1. α-Al₂O₃(0001) hydroxylated to 15.3 bridge-bonded OH per nm², ordered monolayer of the silanetriol C8H20O3Si (O-H* + R-Si(OH)3 → O-Si(OH)2R* + H2O, R = octyl): rev-vdW-DF2 (remark: this kind of calculation missed its lab check; the silanes aren't cross-linked) packing density with the lowest energy per molecule (out of 3.41 and 5.11) 3.41 molecules/nm²
2. bare (101)-oriented anatase TiO₂ substrate, ordered monolayer of the carboxylic acid C7H6O2 (R-COOH → RCOO* + H*, R = phenyl, H* on a surface anion): BEEF-vdW on rev-vdW-DF2 geometries (remark: this kind of calculation missed its lab check; at one density or more, protons moved, so the layer isn't quite the equation's product) packing density with the lowest energy per molecule (out of 2.58, 3.45 and 5.17) 3.45 molecules/nm²
3. bare Au(111), ordered monolayer of the phosphonic acid C8H19O3P (R-PO(OH)2 → RPO3* + H2, R = octyl): r²SCAN+rVV10 on rev-vdW-DF2 geometries (remark: this kind of calculation missed its lab check; without the herringbone reconstruction) packing density with the lowest energy per molecule (out of 3.43, 3.92 and 4.58) 3.92 molecules/nm²
4. clean copper (100) surface, ordered monolayer of the carboxylic acid C7H6O2 (R-COOH → RCOO* + ½ H2, R = phenyl): rev-vdW-DF2 (remark: this kind of calculation missed its lab check) packing density with the lowest energy per molecule (out of 3.94, 4.51 and 5.26) 4.51 molecules/nm²
5. clean silver (111) surface, ordered monolayer of the thiol C18H38S (R-SH → RS* + ½ H2, R = octadecyl): optB88-vdW on rev-vdW-DF2 geometries (remark: this kind of calculation missed its lab check; without the metal adatoms that real thiolates bind) packing density with the lowest energy per molecule (out of 3.97, 4.63 and 5.56) 4.63 molecules/nm²
6. pristine m-WO₃(001), ordered monolayer of the phosphonic acid C2H7O3P (R-PO(OH)2 → RPO3H* + H*, R = ethyl, H* on a surface anion): rev-vdW-DF2 (remark: this kind of calculation missed its lab check; at one density or more, protons moved, so the layer isn't quite the equation's product) packing density with the lowest energy per molecule (out of 1.84 and 3.69) 1.84 molecules/nm²
7. clean tungsten (110) surface, ordered monolayer of the alcohol C8H18O (R-OH → RO* + ½ H2, R = octyl): BEEF-vdW on rev-vdW-DF2 geometries (remark: this kind of calculation missed its lab check) packing density with the lowest energy per molecule (out of 3.54, 4.04 and 4.72) 4.04 molecules/nm²
8. pristine m-HfO₂(001), ordered monolayer of the phosphonic acid C18H39O3P (R-PO(OH)2 → RPO3H* + H*, R = octadecyl, H* on a surface anion): optB88-vdW on rev-vdW-DF2 geometries (remark: this kind of calculation missed its lab check; at one density or more, protons moved, so the layer isn't quite the equation's product; at one density or more, includes a rearrangement of the surface) packing density with the lowest energy per molecule (out of 2.53 and 3.79) 2.53 molecules/nm²
9. clean cobalt (0001) surface, ordered monolayer of the alkyne C6H10 (R-C≡CH → RCC* + ½ H2, R = butyl): BEEF-vdW on rev-vdW-DF2 geometries (remark: this kind of calculation missed its lab check) packing density with the lowest energy per molecule (out of 3.81, 4.76 and 5.44) 4.76 molecules/nm²
10. unmodified Cu₂O (111) surface, ordered monolayer of the sulfonic acid C10H5F17O3S (R-SO3H → RSO3* + H*, R = 1H,1H,2H,2H-perfluorodecyl, H* on a surface anion): BEEF-vdW on rev-vdW-DF2 geometries (remark: this kind of calculation missed its lab check; a non-stoichiometric surface may be more stable; at one density or more, includes a rearrangement of the surface) packing density with the lowest energy per molecule (out of 1.61, 2.15 and 3.23) 3.23 molecules/nm²
11. bare Ru(0001), ordered monolayer of the carboxylic acid C13H26O2 (R-COOH → RCOO* + ½ H2, R = dodecyl): rev-vdW-DF2 (remark: this kind of calculation missed its lab check) packing density with the lowest energy per molecule (out of 3.97, 4.54 and 5.29) 4.54 molecules/nm²
12. clean molybdenum (110) surface, ordered monolayer of the thiol C12H26S (R-SH → RS* + ½ H2, R = dodecyl): rev-vdW-DF2 (remark: this kind of calculation missed its lab check) packing density with the lowest energy per molecule (out of 3.58, 4.09 and 4.77) 3.58 molecules/nm²
13. (0001)-oriented alpha-quartz SiO₂ substrate with 9.7 geminal surface hydroxyls per nm², ordered monolayer of the silanetriol C4H12O3Si (O-H* + R-Si(OH)3 → O-Si(OH)2R* + H2O, R = butyl): optB88-vdW on rev-vdW-DF2 geometries (remark: this kind of calculation missed its lab check; the silanes aren't cross-linked; at one density or more, includes a rearrangement of the surface) packing density with the lowest energy per molecule (out of 3.25 and 4.87) 4.87 molecules/nm²
14. bare TiN(100), ordered monolayer of the carboxylic acid C11H5F17O2 (R-COOH → RCOO* + ½ H2, R = 1H,1H,2H,2H-perfluorodecyl): BEEF-vdW on rev-vdW-DF2 geometries (remark: this kind of calculation missed its lab check) packing density with the lowest energy per molecule (out of 2.8, 3.2 and 3.74) 3.20 molecules/nm²
15. Si(111):H (1 H per topmost Si), ordered monolayer of the alkene C4H8 (Si-H* + R-CH=CH2 → Si-CH2CH2R*, R = ethyl): r²SCAN+rVV10 on rev-vdW-DF2 geometries (remark: this kind of calculation missed its lab check) packing density with the lowest energy per molecule (out of 3.13, 3.91 and 5.21) 3.91 molecules/nm²
16. bare monoclinic ZrO2(-111), ordered monolayer of the sulfonic acid C12H26O3S (R-SO3H → RSO3* + H*, R = dodecyl, H* on a surface anion): rev-vdW-DF2 (remark: this kind of calculation missed its lab check) packing density with the lowest energy per molecule (out of 2.25 and 4.51) 2.25 molecules/nm²